DFT results

MACE-MPA-0+D3(BJ) (machine-learned potential) run on SrTeSO₆ in R3 finished: elastic tensor component C44 = 3.34 GPa, highest Gamma-point phonon wavenumber of the calculated cell = 1095 cm⁻¹, Hill-averaged Poisson ratio = 0.371
r²SCANh run on GaAlN2 in P-4m2 finished: calculated E_gap = 3.98 eV
optB86b-vdW run on tungsten gallium carbide (W₂GaC) in R3m finished: cell volume per atom = 13.1 Å³ per atom
PET-MAD-S 1.6 (machine-learned potential) run on In3Al2As4Sb in R3m finished: elastic tensor component C44 = 25.57 GPa, Hill-averaged Poisson ratio = 0.293, theoretical Vickers hardness (H_v, empirical model) = 4.195 GPa, polycrystalline longitudinal sound velocity = 4.366 km s⁻¹, transverse acoustic velocity v_T in polycrystalline form = 2.361 km s⁻¹, Debye temperature from elastic constants = 260.5 K